First-principles data

formula	space group	system	method	remark	result
low-density non-crystalline InGaZnO4 (mass density 5.53 g/cm³)	-	Ga atom (neighbours O at 1.83, 1.83 and 1.86 Å; H at 1.63 Å; nearest metal Zn at 3.09 Å; 1.63 Å from the defect) at an O vacancy holding two H (charge 0; as two H on metals; the missing O was bonded to 1 Ga and 2 Zn; nearest metals Zn at 1.7 Å, Ga at 2.2 Å, Zn at 2.6 Å, Zn at 3.3 Å and Ga at 3.7 Å)	r²SCAN	not checked against measurements; a learned potential made the glass; includes a lasting rearrangement of the glass; with the core hole its sign may differ	initial-state Ga 1s binding energy relative to the average for gallium in the defect-free film -0.24 eV; initial-state ΔBE(Ga 1s) vs. the same atom without the defect 0.43 eV
Ti at the fcc Cu Σ13(431)[-111] STGB	-	substitutional at Cu site, 1.02 solute atoms/nm²	LAK + Landauer transport	the same calculation in r2SCAN missed its lab check on pure metals' clean boundaries; may not be converged	added area-specific resistance vs. the undoped boundary 0.129 fΩ m²; ASR (area-specific resistance) 0.276 fΩ m²; mean electron reflection probability 24.2 %; area-normalized Landauer conductance 0.8758 ×10¹⁵ S/m²
wurtzite GaN with 41.7% Sc on the cation sublattice	-	(0001) film, -1% epitaxial strain, one Ga28Sc20N48 SQS supercell	r²SCAN	not checked against measurements	√(C33^D/ρ) 7.14 km/s
alpha-quartz GeO2	P3121	interstitial C, with the pure elements as reservoirs	HSE	a lower state may be missing; not converged with the cell's size; not checked against measurements	E_form at the VBM (q = +4) -6.72 eV
wet-etch step in which aqueous HF2⁻ and NH4⁺ together break the Si-O bond of the SiO2 model Si(OH)2F-OSi(OH)3	-	3 additional explicit water molecules, 1 M preassociated etchant, associative pathway	ωB97M-V/C-PCM//B3LYP-D4	this method missed its lab check; the change with temperature is unreliable	common logarithm of the transition-state theory (TST) rate per bond per second with 1 molar pre-associated etchant at 80 °C 4.7
an isolated pair of neutral Kr and Bi atoms	-	lowest electronic state found	scalar-relativistic r²SCAN	-	energy of the HOMO with the atoms 3.75 Å apart -5.39 eV
one Ta atom on suspended single-layer h-BN with a 21.8° tilt GB made of 5-7 rings, B-B bonded	-	-	HSE06+rVV10 on r²SCAN+rVV10 geometries	not checked against measurements	activation energy for passing through the sheet from above, starting from the landing site 1.97 eV; activation energy for passing through the sheet from below, starting from the landing site 1.97 eV
diamond cubic Si	Fd-3m	interstitial Ti, charge +1, spin 3/2, about Td symmetry, nucleus: Si with 4 Si at 2.36 Å, 6.1 Å from the atom with the most spin, mean of 24 alike	r²SCAN on HSE06 geometries	-	spin density integrated over the atom's Voronoi cell 0.008 electrons
cubic RuAl	Pm-3m	freestanding 0.78-nm-thick (111)-oriented thin film, 9 atomic layers, Al-terminated on both sides, ordered F adlayer of 6.5 atoms/nm² on the top surface, T = 300 K, transport along [1-21]	r²SCAN	not checked against measurements	ballistic conductance per unit width 6.02 G₀/nm; ballistic conductance normalised to cross-sectional area 0.602 ×10¹⁵ S/m²; Sharvin conductance per unit area relative to the bulk value 0.440; conductivity relative to bulk at the same constant relaxation time 0.273; ballistic conductance relative to the clean film along the same crystal direction 1.20
gas-phase reaction InH(NMe2)2 → InH(NMe2) + NMe2	-	-	a collision-limit estimate on r²SCAN-D4//PBE0-D3(BJ)	not checked against measurements	log10 of the upper-bound first-order rate constant (s⁻¹) in the high-pressure limit at 200 °C -4.0; log10 of the upper-bound first-order rate constant (s⁻¹) in the high-pressure limit at 300 °C 0.2; log10 of the upper-bound first-order rate constant (s⁻¹) in the high-pressure limit at 400 °C 3.1
pyrrole adsorbed on bare Ir(111)	-	coverage 0.98 per nm², intact	r²SCAN+rVV10	-	E_def(surface) 0.56 eV; molecular deformation energy on adsorption 1.62 eV; ΔE_int of the deformed adsorbate and slab -4.27 eV; adsorption energy contribution from nonlocal vdW correlation -0.64 eV
In-Ga-O in the amorphous phase (In:Ga at. ratio 1:2)	-	O atom (bonded to 2 In and 2 Ga; 3.66 Å from the defect) at an O vacancy (charge +2; the missing O was bonded to 1 In and 2 Ga; nearest metals Ga at 2.1 Å, In at 2.1 Å, Ga at 2.2 Å, Ga at 2.6 Å and Ga at 3.4 Å)	r²SCAN	such values missed their lab check; a learned potential made the glass; includes a lasting rearrangement of the glass	¹⁷O quadrupole coupling C_Q (eQV_zz/h) -1.37 MHz; quadrupole asymmetry parameter η 0.85
gas-phase reaction Sn(iPr)(NMe2)3 + NH3 → Sn(iPr)(NH2)(NMe2)2 + HNMe2	-	-	transition-state theory on PBE0-D3(BJ)	not checked against measurements; the barrier from the reactants' complex may be much higher	log10 of the pseudo-first-order rate constant in s⁻¹ at 100 Pa of co-reactant and 200 °C -2.5; log10 of the pseudo-first-order rate constant in s⁻¹ at 100 Pa of co-reactant and 300 °C -1.6; log10 of the pseudo-first-order rate constant in s⁻¹ at 100 Pa of co-reactant and 400 °C -0.9
NiAl	Pm-3m	under a constant hydrostatic pressure of 4 GPa, in tension along [111], other stresses relaxed, stress and strain counted from the hydrostatic state	r²SCAN	past the first instability in r2SCAN	transverse strain ε⊥ orthogonal to [1-10] and the load under an applied tensile strain of 15% -3.0 %; transverse strain ε⊥ orthogonal to [1-10] and the load under an applied tensile strain of 17.5% -3.5 %; transverse strain ε⊥ orthogonal to [1-10] and the load under an applied tensile strain of 20% -4.0 %; transverse strain ε⊥ orthogonal to [1-10] and the load under an applied tensile strain of 22.5% -4.5 %; transverse strain ε⊥ orthogonal to [1-10] and the load under an applied tensile strain of 25% -5.0 %; transverse strain ε⊥ orthogonal to [1-10] and the load under an applied tensile strain of 27.5% -5.4 %
Ga-Zn-O in the amorphous phase (Ga:Zn at. ratio 1:5)	-	Zn atom (neighbours O at 1.92, 1.98 and 2.02 Å; H at 1.72 Å; nearest metal Ga at 2.96 Å; 1.72 Å from the defect) at an O vacancy holding one H (charge 0; as H on metal; the missing O was bonded to 1 Ga and 3 Zn; nearest metals Ga at 1.7 Å, Zn at 2.0 Å, Zn at 2.0 Å, Zn at 2.2 Å and Zn at 3.1 Å)	LAK on r²SCAN geometries	a learned potential made the glass; this form is never the stable one in HSE06	local s spin magnetization inside the PAW sphere 0.002 electrons; np↑ − np↓ within the atomic PAW sphere 0.005 electrons; nd↑ − nd↓ in the atom's PAW sphere 0.004 electrons
the reaction Co(tmeda)(C2H5)Cl* → Co(tmeda)Cl* + C2H5* on Al/Co-terminated CoAl(110)	-	tmeda: tetramethylethylenediamine	harmonic transition-state theory on optB88-vdW//rev-vdW-DF2	the same calculation in rev-vdW-DF2 missed its lab check on barriers; a lower path, on which other bonds change too, may exist; no saddle, as the path falls straight to the products	log10 of the reverse rate constant in s⁻¹ at 300 °C, per site at unit coverages 1.1